Simulation summary

With r2SCAN+U, we obtain for CrIn2O3 [C2/m, monoclinic] a cell volume per atom of 19 Å³/atom.
Calculations on YPtAl [P-6m2] with DFT-r2SCAN yield a cell volume per atom of 21 Å³/atom.